Simulation summary

## BaZrP2 (R-3m), (11-20) surface, 5.9 Å film
TM results
E_vac − E_F: 3.37 eV

## SrMgAu5 (I-4m2), (100) surface, 3.6 Å film
r²SCAN+SOC results
remark: doubtful
electronic DOS in a window of about ±0.2 eV centered on the Fermi energy: 0.382 states/eV per atom